Compound & Space group & Case & Method & Remark & Result \\
\hline
Cs3KTe2 & P-4m2 & - & r2SCAN-L & - & average electron effective mass 0.34 m_0 \\
CsPb$_2$F$_5$ & I4/mmm, #139 & -1.6% uniaxial strain along [100] & r2SCAN+rVV10+SOC & - & V/N 18.4 Å³/atom \\
ZrMoS$_2$Te$_2$ & P$\bar{6}$m2, #187 & - & LDA & - & density of states N(E) averaged over approximately E$_F$ ± 0.2 eV 0.617 states/eV per atom; maximum site-projected spin moment 0.000 μB \\
BiSb$_3$S$_4$Te$_2$ & Cm, #8 & -1% uniaxial strain along [010] & rVV10 & - & E$_{strain}$ 0.584 meV atom⁻¹; uniaxial stress (+ tensile, − compressive) -0.666 GPa \\
CaAuLi & Imm2, #44 & at 3 GPa & PET-OMat-S (machine-learned potential) & without LO-TO splitting & maximum zone-center phonon frequency (no LO-TO splitting) 390 cm^-1 \\
ordered ZnIn$_{1.5}$Al$_{0.5}$O$_4$ & R$\bar{3}$m, #166 & - & GW (G₀W₀@r2SCAN) & - & theoretical energy gap 3.43 eV \\
RuCu$_3$ & I4/mmm, #139 & - & r²SCAN & - & ρ(300 K) 26.0 uOhm cm \\
SrAg$_2$SiTe$_4$ & I222, #23 & - & r²SCAN & - & theoretical energy gap 0.00 eV \\
IrTaO$_4$ & I4$_1$md, #109 & - & PBEsol & - & E$_f$ -1.90 eV per atom \\
PdNi2Ga & P4/mmm & - & r2SCAN+SOC & - & magnetic moment per atom 0.23 Bohr magnetons per atom \\
ordered Cs$_{1.5}$Rb$_{0.5}$Te & P$\bar{4}$m2, #115 & +0.75% biaxial strain in the (001) plane & r2SCAN+D3(BJ) & - & lowest Γ-point phonon frequency excluding acoustic modes (imaginary reported as negative) 36.94 cm^-1; direction-averaged optical dielectric constant 3.293; directionally averaged long-wavelength refractive index 1.815; n$_e$ − n$_o$ -0.003 \\
Cs$_2$NaGaF$_6$ & Fm$\bar{3}$m, #225 & - & GW (G₀W₀@PBE) & - & theoretical energy gap 9.62 eV \\